DFT results

r²SCAN gives HfTi$_5$N$_4$O$_6$ [No. 8] a lattice parameter a of 9.920 Å, a b of 3.867 Å and a lattice constant c of 9.892 Å.
r²SCAN predicts that SnGe$_3$SeTe$_3$ [No. 160] has a lattice parameter a of 4.192 Å and a lattice constant c of 44.07 Å.